First-principles data

Compound, Case, Method, Remark, Average effective coordination number of La, Average bond length d_avg at the La site [Å], Average net Bader charge per La atom [e], Mean per-bond change in bond vector at large distances from the dopants [Å]
"a free-standing (0001) film of 7 cation layers cut from α (corundum, R-3c) Al2O3", "indexed on a 4.8 × 4.8 × 13.0 Å cell, 2×2 cell, bare, doped with 1 La for Al per 78 Å² cell, dopants in the middle layers", r²SCAN+rVV10, not checked against measurements, 5.1, 2.223, 2.04, 0.02